With transition-state theory on rev-vdW-DF2//r²SCAN+rVV10 (no better than guessing on published processes), we obtain for the initial uptake of MoO2Cl2 after the inhibitor butylphosphonic acid (100 Pa; a full layer wherever it stays) on bare Mo(110) surface relative to amorphous Ta2O5 with 4.7 OH nm⁻² (precursor at 10 Pa) (remark: this method missed its lab check on sticking probabilities; first steps on ideal surfaces, not a film's selectivity; one patch of a glass that a learned potential made; the slab has a lower form; this approach missed its lab check on selectivity) a log10(R_Mo(110)/R_Ta2O5) for uptake at 250 °C of -16.3.